Simulation summary

Hf2Co3Si4 (P21/c) / PBEsol / formation energy: -0.86 eV per atom
Pt2In3 (P-3m1) / PET-OMAD-S (machine-learned potential) / formation energy: -0.48 eV per atom
Ag2MnSnBr6 (R-3) / PBEsol / formation energy: -0.66 eV per atom
BaRuZnP (P4/nmm) / HSE06 (remark: doubtful: it includes the strain energy of another functional's geometry) / formation energy: -0.72 eV per atom
Cd3Ga (Cmcm) / vdW-DF3-opt1 (remark: doubtful: it includes the strain energy of another functional's geometry) / formation energy: 0.06 eV per atom
W3B (Cmcm) / PBEsol / formation energy: -0.16 eV per atom
Ti3Ge (Cmcm) / LDA / formation energy: -0.49 eV per atom
TaNb4Si3 (I4/mcm) / r²SCAN+SOC (remark: doubtful: it includes the strain energy of another functional's geometry) / formation energy: -0.69 eV per atom
UAuSn (P63/mmc) / BEEF-vdW (remark: doubtful: it includes the strain energy of another functional's geometry) / formation energy: -0.24 eV per atom
Sr2Sc2Bi2S (I4/mmm) / LDA (remark: doubtful: it includes the strain energy of another functional's geometry) / formation energy: -1.28 eV per atom
InSn2 (I4/mmm) / PBEsol / formation energy: 0.00 eV per atom
CaAg2SiSe4 (I222) / PBEsol / formation energy: -0.66 eV per atom